Task: estimate the the RPA on parting layers (on PBEsol's orbitals, with r2SCAN+rVV10's spacing and relaxation) result for SiPCl (space group R3m).
Answer: E_exf (RPA) 10.9 meV Å⁻²

Task: estimate the the RPA on parting layers (on PBEsol's orbitals, with r2SCAN+rVV10's spacing and relaxation) result for sodium hexahydroxogermanate (space group R3̄).
Answer: E_exf (RPA) 16.5 meV Å⁻²

Q: What does the RPA on parting layers (on PBEsol's orbitals, with r2SCAN+D4's spacing and relaxation) give for chalcostibite CuSbS2 (space group Pnma)?
A: The E_exf (RPA) is 50.2 meV Å⁻².

Q: What does the RPA on parting layers (on PBEsol's orbitals, with r2SCAN+D4's spacing and relaxation) give for VMoO₅(OH) (space group P1̄)?
A: The E_exf (RPA) is 20.3 meV Å⁻².

Q: What does the RPA on parting layers (on PBEsol's orbitals, with r2SCAN+rVV10's spacing and relaxation) give for Li₂TeCl₆ (space group P3̄1m)?
A: The E_exf (RPA) is 9.7 meV Å⁻².

Q: What does the RPA on parting layers (on PBEsol's orbitals, with r2SCAN+rVV10's spacing and relaxation) give for portlandite (slaked lime)?
A: The E_exf (RPA) is 16.6 meV Å⁻².

Task: estimate the the RPA on parting layers (on PBEsol's orbitals, with r2SCAN+rVV10's spacing and relaxation) result for Be₂ReO(OH)N₂ (space group Pmn2₁).
Answer: E_exf (RPA) 76.9 meV Å⁻²